Computed values

cubic SrPt4Ge12 in Im-3, cubic, Si substitutional on Ge, Si doping level: 4.17%; HSE06; electronic DOS in a window of about ±0.4 eV centered on the Fermi energy 0.400 states/eV per atom
orthorhombic CaPd2Sn in Pmmn, orthorhombic, neutral Pd on the Sn site, 32-atom simulation cell; HSE06; electronic DOS in a window of about ±0.4 eV centered on the Fermi energy 0.340 states/eV per atom